Within DFT (PBE), NiV4Zr9 (P63/mmc, #194) is found to have a volume of 19.5 Å³/atom.

Experiment gives Si3N4 (P63/m) a = 7.595 Å (β) and a density of 3.2 g/cm³ (ceramic, hot-pressed, >95% Si3N4). Within DFT (PBEsol), β-silicon nitride is found to have a lattice constant a of 7.625 Å, a lattice constant c of 2.910 Å, a density of 3.179 g/cm³, a mean distance to the nearest neighbour of 1.736 Å, a shortest distance from N to its first shell of neighbours of 1.733 Å and a longest distance from N to its first shell of neighbours of 1.741 Å.

Within DFT-LDA, NaAg2 (Fd-3m) is found to have a lowest optical phonon at the zone centre (negative if imaginary) of 62.80 cm⁻¹.

Within DFT (PBEsol), Co2Ir (C2/c, #15) is found to have a net moment of 1.12 μB/atom.

In experiments on unstrained SiC (3C, F-43m), the band gap is 2.2 eV (bulk). 3C-silicon carbide (+3% biaxial strain parallel to (001), zero out-of-plane strain) was studied in DFT (PBEsol), where its computed band gap equals 1.00 eV.

Within r²SCAN+rVV10, Pb3TiZr2O9 (Cmmm) (at 6 GPa) is found to have a volume of 13.1 Å³/atom.

Ni5PdCoFe7 (P4mm, #99) ((001) biaxial strain, ε = -0.5%) was studied in DFT (PBEsol), where its net moment equals 1.63 μB/atom.

Within PBEsol+D3, In2TeSe (P-6m2, #187) (remark: doubtful: it includes the strain energy of another functional's geometry) is found to have an energy of formation of -0.37 eV/atom.

Within DFT (PBE), a two-dimensional (2D) nanosheet of Pd5CoCl2 is found to have a net moment of 0.57 μB/atom.

GaSc4YN6 (Cm, #8) ((100) biaxial strain, ε = +1%) was studied in r2SCAN meta-GGA, where its volume equals 12.0 Å³/atom.

rutile palladium(II) fluoride (P42/mnm, #136) was studied in DFT (PBEsol), where its density of states at the Fermi level equals 0.773 states/eV per atom.

Within DFT (PBEsol), Re2TaTi (Pmmm, #47) is found to have a volume of 15.3 Å³/atom.